## orthorhombic Cu5NiSn2 (Pmm2, No. 25)
PBEsol results
density of electronic states g(E) within roughly 0.2 eV on either side of the Fermi level: 0.339 states/eV per atom

## HfCrTiN3 (Imm2)
PBEsol results
density of electronic states g(E) within roughly 0.2 eV on either side of the Fermi level: 0.353 states/eV per atom
spin polarization near the Fermi level: -18.79 %
maximum site-projected spin moment: 2.177 μ_B

## orthorhombic Ni3Zn3Ge2 (Pmm2, No. 25)
vdW-DF-C09 results
density of electronic states g(E) within roughly 0.2 eV on either side of the Fermi level: 0.402 states/eV per atom

## trigonal TaSi4C5 (P3m1, No. 156)
LDA results
density of electronic states g(E) within roughly 0.2 eV on either side of the Fermi level: 0.291 states/eV per atom

## orthorhombic YbSi (Cmcm, No. 63), +2% equibiaxial strain in (100)
r2SCAN results
density of electronic states g(E) within roughly 0.2 eV on either side of the Fermi level: 0.320 states/eV per atom
strain energy: 7.089 meV atom⁻¹
mean in-plane stress (negative in compression): 2.395 GPa

## hexagonal MoReS4 (P-6m2, No. 187)
LAK results
density of electronic states g(E) within roughly 0.2 eV on either side of the Fermi level: 0.334 states/eV per atom
spin polarization near the Fermi level: 96.99 %
maximum site-projected spin moment: 1.023 μ_B

## hexagonal HoB2 (P6/mmm, No. 191)
WC results
remark: doubtful
density of electronic states g(E) within roughly 0.2 eV on either side of the Fermi level: 4.649 states/eV per atom
spin polarization near the Fermi level: -92.34 %

## trigonal Pt3In5Al (P3m1, No. 156), uniaxially strained by -1.5% along [0001], zero transverse strain
PBEsol results
density of electronic states g(E) within roughly 0.2 eV on either side of the Fermi level: 0.378 states/eV per atom
uniaxial stress (tension positive): -2.466 GPa